Calculated properties

DFT (PBEsol) predicts that tetragonal NaLaHfSnO6 [No. 82] (+1.6% uniaxial strain along [110], other dimensions held) has a me* of 0.57 m_0.

SevenNet-0+D3(BJ) (machine-learned potential) predicts that monoclinic SbTaF8 [No. 10] has a bulk modulus K of 25 GPa.

PET-OMat-S (machine-learned potential) predicts that trigonal ordered CoNi3Si1.5Ge0.5 [No. 156] (remark: without LO-TO splitting) has a maximum zone-center phonon frequency (no LO-TO splitting) of 384 cm-1.

DFT (r2SCAN) gives cubic BaSrHfPbO6 [No. 216] a mass per unit volume of 7.947 g/cm^3, a nearest-neighbor distance averaged over all atoms of 2.244 Å, an a of 8.390 Å and a mean distance between the lead site and the 6 closest atoms of 2.144 Å.

HSE06@PBE gives a sheet of NaNbCl6 (+3% biaxial strain in its plane) a theoretical direct band gap of 4.022 eV.

DFT (PBE) gives hexagonal cadmium(II) sulfide (+1.5% biaxial strain in the (0001) plane) (remark: doubtful) an average high-frequency dielectric constant of 6.234 and a mean long-wavelength refractive index of 2.497. When unstrained CdS (P63mc) is measured, the electronic permittivity is 5.23. When unstrained CdS (greenockite, P63mc) is measured, the refractive index is 2.506 (at 589 nm, anisotropic crystal).

DFT (PBE) predicts that Fe3AlB [Pm-3m] has a formation enthalpy of -0.15 eV per atom.

HSE06@PBE gives monoclinic ordered Ga0.5Al0.5P0.375As0.625 [No. 6] a theoretical band gap Eg of 1.86 eV.

DFT (PBE) gives rhombohedral NaTaN2 [No. 166] a formation enthalpy of -0.67 eV per atom.

r2SCAN+rVV10 gives monoclinic ordered LiTa0.5Nb0.5O3 [No. 15] a mean atomic volume of 11.7 Å³ per atom.

LDA (VWN) gives stumpflite (PtSb) (+2% biaxial strain in the (11-20) plane) a density of states within about 0.2 eV of the Fermi energy of 0.512 states/eV per atom.

DFT (PBE) predicts that a sheet of Bi2STe2 (remark: without LO-TO splitting) has a maximum zone-center phonon frequency (no LO-TO splitting) of 207 cm-1.

DFT (PBE) gives orthorhombic InGaAlP3 [No. 44] (+1% biaxial strain in the (001) plane) a longest center-to-vertex distance in the Al coordination polyhedron of 2.409 Å and an εzz (z normal to the (001) plane) of -0.969 %.

rev-vdW-DF2 gives tetragonal ordered Sc0.8Al0.2N [No. 87] a theoretical band gap Eg of 0.27 eV.

DFT (PBE) predicts that monoclinic Mn2Fe3Ni5 [No. 10] (+3% biaxial strain in the (001) plane) has a theoretical band gap Eg of 0.00 eV.

DFT (PBE) gives monoclinic MnFePt2 [No. 10] (on the lattice of MnFeCo2) a nearest-neighbor distance averaged over all atoms of 2.456 Å and a mean distance between the platinum site and the 14 closest atoms of 2.632 Å.

DFT (PBEsol) gives orthorhombic MnFe7 [No. 65] a density of states within about 0.2 eV of the Fermi energy of 1.022 states/eV per atom, a spin polarization near the Fermi level of 45.62 % and a maximum atom-resolved spin moment of 2.141 Bohr magnetons.

rigid-ion Morse (force field) predicts that monoclinic ordered Sn0.25Ge0.5Si0.25O2 [No. 12] (+3% biaxial strain in the (001) plane) has an energy difference ΔE with respect to the unstrained lattice of 24.76 meV per atom and a ⟨σ∥⟩ (tension positive) of 12.99 GPa.

vdW-DF-cx predicts that monoclinic InAl5N6 [No. 8] (-1.2% biaxial strain in the (100) plane) has a me* of 0.33 m_0.

DFT (r2SCAN) predicts that orthorhombic Cs2MnTe2 [No. 72] (-3% uniaxial strain along [010]) has a longest center-to-vertex distance in the Mn coordination polyhedron of 2.780 Å and an average strain perpendicular to the loading direction of 0.734 %.

DFT (PBE) gives orthorhombic ordered W1.5Mo1.5BP [No. 38] (-2% biaxial strain in the (001) plane) a density of states within about 0.2 eV of the Fermi energy of 0.546 states/eV per atom, an energy difference ΔE with respect to the unstrained lattice of 13.84 meV per atom and a ⟨σ∥⟩ (tension positive) of -8.255 GPa.

rev-vdW-DF2 predicts that rhombohedral Ta5W2C7 [No. 166] has a density of states within about 0.4 eV of the Fermi energy of 0.363 states/eV per atom.

DFT (PBEsol) gives trigonal RhPt2 [No. 164] a formation enthalpy of 0.00 eV per atom.

PET-MAD-S 1.6 (machine-learned potential) predicts that PtNi3Al4 [P4/mmm] has a mean atomic volume of 12.4 Å³ per atom.